Calculated properties

r²SCAN+rVV10 predicts that PdTeSe (space group P3m1) has a mass density of 7.88 g/cm³, an energy above the convex hull of competing phases of -4 meV atom⁻¹, an E_coh of 3.56 eV per atom and a Fermi-level density of states of 0.43 per eV per atom.
r2SCAN predicts that Bi₂Li (space group P4/mmm) has a mass density of 8.61 g/cm³, an energy above the convex hull of competing phases of 91 meV atom⁻¹, an E_coh of 2.24 eV per atom and a Fermi-level density of states of 0.38 per eV per atom.
r²SCAN+rVV10 gives Li2Mg5Ge2Te8 (space group P-3m1) a mass density of 4.96 g/cm³ and an E_coh of 3.15 eV per atom.
r²SCAN+D4 gives BiLuTe₃ (space group R3m) a mass density of 7.49 g/cm³ and an energy above the convex hull of competing phases of 23 meV atom⁻¹.
r2SCAN predicts that NaClO₂ (space group C2/c) has a mass density of 2.55 g/cm³, an energy above the convex hull of competing phases of 339 meV atom⁻¹ and an E_coh of 2.74 eV per atom. In the lab, it shows a density of 2.5 g/cm³.
r²SCAN+rVV10 gives HgKAs (space group Cmcm) a mass density of 5.58 g/cm³, an energy above the convex hull of competing phases of 62 meV atom⁻¹ and an E_coh of 1.96 eV per atom.
r2SCAN predicts that Au₃SrGe (space group P4mm) has a mass density of 11.26 g/cm³, an energy above the convex hull of competing phases of 23 meV atom⁻¹, an E_coh of 3.72 eV per atom and a Fermi-level density of states of 0.39 per eV per atom.
r²SCAN+rVV10 predicts that InAsTe₃ (space group R3m) has a mass density of 6.40 g/cm³ and an E_coh of 2.82 eV per atom.
r2SCAN predicts that KNa₂LiS₂O₈ (space group C2/c) has a mass density of 2.81 g/cm³, an energy above the convex hull of competing phases of 24 meV atom⁻¹ and an E_coh of 4.36 eV per atom.
r²SCAN+D4 predicts that HfNI (space group P2₁/m) has a mass density of 6.93 g/cm³ and an energy above the convex hull of competing phases of 171 meV atom⁻¹.
r2SCAN predicts that ZnBa₂Se₃ (space group Pnma) has a mass density of 5.31 g/cm³, an energy above the convex hull of competing phases of -5 meV atom⁻¹ and an E_coh of 4.07 eV per atom.
PBEsol predicts that ZnPtGe (space group R3̄m) has a mass density of 10.70 g/cm³ and a Fermi-level density of states of 0.29 per eV per atom.
r²SCAN+rVV10 gives VO₅As (space group P4/n) a mass density of 4.17 g/cm³, an energy above the convex hull of competing phases of 8 meV atom⁻¹ and an E_coh of 5.07 eV per atom.
r2SCAN gives ThAgSbO (space group P4/nmm) a mass density of 9.65 g/cm³, an energy above the convex hull of competing phases of 24 meV atom⁻¹ and an E_coh of 5.45 eV per atom.
r2SCAN predicts that ZrNb6 (space group R-3m) has a mass density of 8.25 g/cm³, an energy above the convex hull of competing phases of 52 meV atom⁻¹, an E_coh of 6.27 eV per atom and a Fermi-level density of states of 1.42 per eV per atom.
r2SCAN gives La2Al3Ge4 (space group Cmce) a mass density of 5.75 g/cm³, an energy above the convex hull of competing phases of 40 meV atom⁻¹, an E_coh of 4.34 eV per atom and a Fermi-level density of states of 0.31 per eV per atom.